* MgZnO2(100) (Pmma, No. 51), 6.4 Å thick layer: vdW-DF2 ionization potential 5.6 eV
* CoTeBr (C2/m, No. 12), 2D slab, 5 ML: rVV10 ionization potential 5.1 eV
* Cs2GeBr6(110) (Fm-3m, No. 225), 15.1 Å thick layer: r2SCAN ionization potential 6.7 eV
* HgInPSe(11-20) (R3m, No. 160), 12.6 Å thick layer: HISS ionization potential 6.0 eV